DFT results

Ge8SiC (space group Imm2), -2.4% biaxial strain in the (001) plane; HSE06 hybrid DFT; computed E_gap: 0.00 eV
BiSnInAu3 (space group R3), +3.6% shear strain between [11-20] and [1-100]; HSE06 hybrid DFT; computed E_gap: 0.00 eV
RuZrLiSb (space group F-43m); PBEsol on HSE06 bands + spin-orbit coupling; isotropically averaged electron mobility μe at room temperature: 59.53 cm² V⁻¹ s⁻¹; one-third of the trace of the hole mobility tensor at room temperature: 88.52 cm² V⁻¹ s⁻¹
InCd2AgS4 (space group I-42m), at 1.5 GPa; r2SCAN meta-GGA (remark: without LO-TO splitting); highest phonon wavenumber at q = 0 (without LO–TO splitting): 322 cm⁻¹